Calculated properties

crystal	system	functional	remark	activation barrier relative to the adsorbed reactants [eV]	saddle-point energy relative to the separated-reactant asymptote [eV]	overall activation barrier including desorption (largest uphill energy difference from any state to a later one) [eV]
a-SiO2 surface with OH coverage of 4.1 nm⁻²	etch step (*O)SiF3 + HF(g) + iPrOH(g) → *OH + CH3(CH(CH3)(OH))(g) + SiF4(g) (HF breaking the last Si-O back bond, with iPrOH as the proton's relay; once the site has reacted with 2 HF), scission of the 1.60 Å bond at the Si with starting bonds Si-F 1.56, 1.57, 1.57 Å and Si-O 1.60 Å, in-plane cell area 1.45 nm²	rev-vdW-DF2//r2SCAN+rVV10	r2SCAN+rVV10 missed its lab check on barriers; one patch of a glass that a learned potential made; one site of one small amorphous model; the products lie above the transition state; the saddle covers only part of the step; the surface is metastable, as it has a lower form	0.30	-1.02	1.08